YScCr2B8 (space group P2/m) by r2SCAN -> calculated band gap 0.00 eV
SrHgGeS4 (space group Ama2) by r²SCAN+rVV10 -> quadrupole coupling size (Ge) 16.7 MHz, highest NQR line (Ge) 2.65 MHz
Y2Cu4AuGa3 (space group P-4m2) by r2SCAN -> states at the Fermi level per eV per atom of its element (Y 4d) 0.94, states at the Fermi level per eV per atom of its element (Cu 3d) 0.14, states at the Fermi level per eV per atom of its element (Au 5d) 0.12, states at the Fermi level per eV per atom of its element (Ga 4s) 0.042, states at the Fermi level per eV per atom of its element (Ga 4p) 0.66
V2Ni6Ru (space group C2/m), 99Ru Mössbauer spectrum by r2SCAN -> isomer shift against Ru metal (Ru) 0.13 mm/s, quadrupole coupling (Ru) -0.81 mm/s, field gradient Vzz (Ru) -10.4 ×10²¹ V/m², field gradient's asymmetry (Ru) 0.05
Fe3Cu (space group Cmmm) by r2SCAN -> interband ε2 (3 eV) 13, interband ε2 (5 eV) 5.5
CaPd2Zn2 (space group I4/mmm) by r2SCAN -> unscreened plasma energy of free electrons 4.71 eV, least unscreened plasma energy over polarisations 3.61 eV, lowest plasmon 10.40 eV, plasmonic quality −ε1/ε2 at 633 nm 1.1, sunlight absorbed by an opaque piece 29 %, daylight through a 10 nm film 39 %
C3H12NNaO8P2 (space group P-1) by r²SCAN+rVV10 -> elastic constant (C24) 9.5 GPa, elastic constant (C25) -3.4 GPa, elastic constant (C26) 2.8 GPa, elastic constant (C34) 12.2 GPa, elastic constant (C35) -6.0 GPa, elastic constant (C36) -5.4 GPa
Mg2CoF6 (space group R3) by r²SCAN+U -> mean Bader charge (Mg) 1.79 e, mean Bader charge (Co) 1.55 e, mean Bader charge (F) -0.86 e